Computed values

Experimentally, unstrained Fe3Si (DO3, Fm-3m) has a saturation moment per atom of 1.2 μB (extrapolated to 0 K). At the DFT (LDA) level, Fe3Si (Fm-3m) (-1.2% uniaxial strain along [001]) shows a magnetization M of 1.0 μ_B/atom.
According to rMGGAC, CrIr3La2P4 (P-4m2) has a magnetization M of 0.3 μ_B/atom.
In the lab, BiCrO3 (C2/c) shows a saturation moment per atom of 0.01 μB (in a saturating field, approximate weak net moment of antiferromagnet, below 120 K). According to hybrid DFT (HSE06), BiCrO3 (Pm-3m) (remark: not the ground state) has a magnetization M of 0.6 μ_B/atom.
According to DFT (r2SCAN), AlO3Ti (Pnma) ((001) biaxial strain, ε = +3%) has a magnetization M of 0.2 μ_B/atom.
According to AM05, NiPt2 (Cmmm) has a magnetization M of 0.4 μ_B/atom.
According to DFT-PBEsol, Cu3Ti2 (P4/nmm) (+3.6% equibiaxial strain in (001), other strain components zero) has a magnetization M of 0.1 μ_B/atom.
At the DFT (r2SCAN) level, CoTaNbSb3 (I212121) shows a magnetization M of 0.3 μ_B/atom.
At the hybrid DFT (HSE06) level, Fe3Ir (P4/mmm) ((001) biaxial strain, ε = +3.6%) shows a magnetization M of 2.5 μ_B/atom.
At the hybrid DFT (HSE06) level, Al4CoPtRh2 (R-3m) ((0001) biaxial strain, ε = +1%) shows a magnetization M of 0.2 μ_B/atom.
According to DFT (r2SCAN), stibivanite-2M (O5Sb2V) (spin-polarized, FM) has a magnetization M of 0.1 μ_B/atom.
According to DFT (r2SCAN), iron disilicide (P6/mmm) has a magnetization M of 0.9 μ_B/atom.
When unstrained Fe2O3 (γ) is measured, the saturation moment per atom is 0.48 μB (0 K). According to DFT-PBEsol, post-perovskite ferric oxide (Cmcm) ((010) biaxial strain, ε = -2.4%) has a magnetization M of 1.2 μ_B/atom.